First-principles data

When Pt incorporated on the Pd sublattice (site 3 of 7) in Pd13Fe3 [Amm2] (1 in 26) is calculated with hybrid DFT (HSE06) (remark: doubtful: it includes the strain energy of another functional's geometry), the substitution energy E_sub is -0.02 eV.
We ran DFT (r2SCAN) on HfZrO4 [Pc] and found that its calculated Eg (direct) is 4.728 eV.
We ran DFT (r2SCAN) on Ti incorporated on the Sc sublattice in PtRh2Sc [P4/mmm] (1 in 8) and found that its a is 3.935 Å, its unit-cell parameter c is 3.870 Å, its mean distance between the dopant and its 12 nearest neighbours is 2.726 Å and its volumetric strain based on volume per atom is -0.687 %.
We ran PET-OMat-S (machine-learned potential) on Ti2WSi2C5 [R3m] and found that its elastic stiffness c44 is 30.85 GPa and its νH is 0.346.
We ran DFT (r2SCAN) on Nb2Hf2CN2 [Imm2] and found that its DOS within ~0.2 eV of EF is 0.343 states/eV per atom.
When the (10-10) surface of Y3PtZn3Si2 [P-62m] (17.6 Å film) is calculated with DFT (r2SCAN), the work function Φ is 2.98 eV.
We ran r2SCAN+D3(BJ) on Si incorporated on the S sublattice (site 1 of 3) in 6H-ZnS [P63mc] (1 in 24) and found that its substitution energy E_sub is 4.99 eV.
We ran DFT-PBEsol on the Ga2CuAu4(010) surface [Pbam] (12.0 Å film) and found that its DOS within ~0.2 eV of EF is 0.349 states/eV per atom.
When the OsScGe(10-10) surface [P-62m] (18.0 Å film) is calculated with hybrid DFT (HSE06), the DOS within ~0.2 eV of EF is 0.194 states/eV per atom.
We ran PBEsol+DMFT on the ZnRhSr2(11-20) surface [R3m] (6.5 Å film) and found that its highest long-lived on-site d-electron moment in the paramagnetic (PM) phase is 0.035 Bohr magnetons, its largest instantaneous d-electron local moment is 0.906 Bohr magnetons and its mass enhancement m*/m is 1.023.
When the V(001) surface [Fd-3m] (8.0 Å film) is calculated with TM, the DOS within ~0.2 eV of EF is 1.157 states/eV per atom.
We ran DFT (r2SCAN) on a 2D sheet of Ti3Se2 [I4/mmm] (1 layer) (remark: doubtful: it includes the strain energy of another functional's geometry) and found that its enthalpy of formation is -1.04 eV per atom.
When the Pb4SSe3(010) surface [C2/m] (4.3 Å film) is calculated with DFT (r2SCAN), the surface energy is 0.22 J m-2.
When In3Pt2La3 [P-62m] is calculated with DFT-PBEsol, the DOS within ~0.4 eV of EF is 0.648 states/eV per atom.
We ran DFT (r2SCAN) on Pd incorporated on the Fe sublattice in Heusler Fe2MnSi (1 in 16) (remark: doubtful) and found that its DOS within ~0.4 eV of EF is 0.685 states/eV per atom, its electron spin polarization in an energy window around EF is 80.05 %, its total spin moment ms of the cell is 26.01 Bohr magnetons and its largest single-site spin moment (m_max) is 2.952 Bohr magnetons.
We ran optB86b-vdW on a neutral vacancy on the Pt sublattice in PtRhScY [P4mm] (32-atom cell, from the pure elements) (remark: doubtful: it includes the strain energy of another functional's geometry) and found that its defect formation enthalpy ΔHf is 2.32 eV.
When Ni incorporated on the Pt sublattice (14-fold site) in Pt3Mg4 [R-3m] (1 in 12) is calculated with DFT (r2SCAN), the DOS within ~0.4 eV of EF is 0.323 states/eV per atom.
When the (11-20) surface of CsMnBiCl6 [P312] (10.2 Å film) is calculated with DFT (r2SCAN), the electron affinity χ is 3.48 eV.
When the Ni3Ti2Si4(11-20) surface [P-3m1] (7.6 Å film) is calculated with DFT-PBEsol, the work function Φ is 4.49 eV.
We ran PET-OMat-S+D3(BJ) (machine-learned potential) on Ga6In2Se7S [Cm] and found that its mean atomic volume is 25.5 Å^3/atom.
When the NiPdTe(010) surface [Pnma] (5.6 Å film) is calculated with DFT (LDA), the work function Φ is 4.70 eV.
We ran hybrid DFT (HSE06) on the ReEuBa2O6(110) surface [Fm-3m] (6.0 Å film) (remark: not the ground state; doubtful) and found that its electron affinity χ is 1.87 eV.
We ran DFT (r2SCAN) on a neutral Cl vacancy in MgMnBi2S4Cl2 [C2/m] (30-atom cell, from the pure elements) (remark: not the ground state) and found that its defect formation enthalpy ΔHf is 3.71 eV.
We ran TM on KRhTe2 [P-3m1] and found that its reciprocal of the direction-averaged inverse hole effective mass is 0.608 mₑ.